Calculated properties

Compound & Space group & System & Method & Remark & Result \\
\hline
orthorhombic barium aluminum arsenide (Ba3AlAs3) & Cmce & - & r2SCAN+rVV10 & - & net moment 0.00 μB/atom \\
trigonal intermetallic TiPd3Cu2 & P-3m1 & - & r²SCAN & - & calculated band gap 0.00 eV \\
monoclinic lanthanum actinium gallium nitride (LaAc2GaN3) & P21 & - & GGA-PBEsol & - & net moment 0.00 μB/atom \\
orthorhombic lanthanum nickel oxide (La4NiO8) & Cmmm & (110) face & r2SCAN+U & with the H2O split & adsorption energy of H2O on a metal or metalloid ion -1.46 eV; adsorption energy of CO on a metal or metalloid ion less that of H2O 1.07 eV \\